DFT results

We ran DFT-HSE06 on Hf₈Sn(100) surface in I4/mmm (thickness t = 4.7 Å) and found that its calculated energy band gap is 0.0 eV.
We ran DFT-HSE06 on Ba8Zn3HgAs2P6 in P1 and found that its calculated energy band gap is 1.0 eV.
When Hf₄ZnGa in P4/mcc is calculated with DFT-HSE06, the calculated energy band gap is 0.0 eV.
We ran r²SCAN+SOC on Cs₄TlCl₅ in I4 and found that its calculated energy band gap is 4.3 eV.